{"formula": "hydroxylated m-HfO2(-111) with terminal and bridging OH coverages of 2.3 and 2.3 nm⁻²", "case": "surface Hf atom (bonded to 6 O, and to O of the adsorbate; 1.9 Å below the adsorbate-free surface's top heavy atom) beside the adsorbed product of the step O-Hf(NEt2)3* + H2O → O-Hf(NEt2)2(OH)* + HNEt2 (earlier: Hf(NEt2)4 binds at O-H and loses NEt2 as HNEt2), coverage 0.76 per nm²", "xc": "HSE06 ΔSCF on r2SCAN+rVV10 geometries", "remark": "its lab check passed, but had no case like this; its calibration, in a metal, may not carry over; the product may have lower forms; less sure for a transition metal in a compound", "BE(Hf 4f7/2) relative to E_vac of the surface prior to adsorption (single-line experimental calibration) [eV]": 21.31}